Calculated properties

compound	symmetry	system	theory	lattice parameter along the a axis [Å]	c-axis lattice parameter [Å]	average nearest-neighbor distance at the 4-coordinate dopant site [Å]	volumetric strain based on volume per atom [%]
SiO2	I-42d	Li substituting for Si, 6.25% Li	r2SCAN	4.950	7.497	1.830	2.644